Simulation summary

Ba3HfP3 in P2_1/c, no. 14
functional: r2SCAN+rVV10
hafnium electric field gradient (Vzz): -11.8 ×10²¹ V/m²
ηQ(Hf): 0.92
Hf NQCC (absolute value): 966 MHz
highest NQR transition frequency for Hf: 188 MHz

TiNi7 in Fm-3m, no. 225
functional: r2SCAN
bare intraband plasma frequency ħω_p: 3.69 eV
ħω of the lowest plasmon: 10.75 eV
−ε′/ε″ (633 nm): 0.29
solar absorptance of an opaque sample: 33 %
visible light transmittance of a 10 nm film: 15 %
avg. Im ε_inter for λ from 800 to 2500 nm: 60